First-principles data

[DFT (PBE)] Ni3In2S2 shandite, neutral nickel on the indium site (6-fold site), 28-site supercell: mean outward shift of the defect site's first shell of neighbours = -0.013 Å, largest shift of a host atom = 0.043 Å